DFT results

Pd3P (Pnma) by r²SCAN => bulk modulus K 161 GPa
Fm-3m Ag(110) on Pnma LaLuO3(100) by r2SCAN+rVV10 with HSE06 band edges (remark: this method failed a lab check: a barrier's change between two metals on one substrate) => barrier height ΦBn 3.43 eV, barrier height ΦBp 3.12 eV
hexagonal Al3Ir (P63/mmc) by r²SCAN => V/N 15.3 Å³/atom
Fm-3m BaS(100) on R-3m TlSbTe2(10-14) by r2SCAN+rVV10 with HSE06 band edges => VBM of BaS relative to TlSbTe2 -2.02 eV, CBM of BaS relative to TlSbTe2 0.934 eV
monoclinic Ga2O3(100)/chalcopyrite CuAlTe2(001) by r2SCAN+rVV10 => W_sep 0.185 J/m2, minimum interfacial distance 3.21 Å, dipole-induced potential shift at the interface 0.318 eV
In0.375Ga0.625As0.125Sb0.875/In0.625Al0.375As0.5Sb0.5 on GaSb(001) by HSE06 + SOC => CBM of In0.625Al0.375As0.5Sb0.5 relative to In0.375Ga0.625As0.125Sb0.875 0.0563 eV, VBM of In0.375Ga0.625As0.125Sb0.875 relative to In0.625Al0.375As0.5Sb0.5 0.427 eV, calculated Eg(In0.375Ga0.625As0.125Sb0.875) 0.300 eV, calculated Eg(In0.625Al0.375As0.5Sb0.5) 0.784 eV
TiGe2 contact to InGaP2(110) by r2SCAN with HSE06 band edges (remark: this method failed a lab check: a barrier's change between two contacts on one III–V crystal; this method failed a lab check: a barrier's change between two nitrides or other such compounds on Si or Ge) => barrier height ΦBn 0.698 eV, barrier height ΦBp 1.04 eV
Al0.7Ti0.3O1.65 in contact with GaN by r2SCAN with hybrid band edges (remark: a learned potential made the glass) => VBM of GaN relative to Al0.7Ti0.3O1.65 1.26 eV
amorphous SiO2/HfO2 gate stack with 50% Ge–50% Ho oxide dipole layer by r²SCAN (remark: a learned potential made the glass) => threshold voltage shift -0.225 V, thickness increase 2.60 Å, ΔE per cation vs. crystalline oxide 0.129 eV
Fm-3m Au(111) on Pm-3m CsBr(110) by r2SCAN+rVV10 => minimum interfacial distance 3.15 Å, dipole-induced potential shift at the interface 1.39 eV
Fm-3m MgS(100) on Pbcn BiVO4(010) by r2SCAN+rVV10 with HSE06 band edges => VBM of MgS relative to BiVO4 2.06 eV, CBM of MgS relative to BiVO4 2.35 eV
hexagonal Mg(10-10)/monoclinic Ni3Sn4(100), coincidence cell 2 by r2SCAN+rVV10 => minimum interfacial distance 2.47 Å